Simulation summary

When Nb8C5N in Cmmm, No. 65 is calculated with PW91 (remark: doubtful: it includes the strain energy of another functional's geometry), the ΔE_mix vs. I4/mmm Nb4N3 and I4/mmm Nb4C3 is 3.179 meV per atom.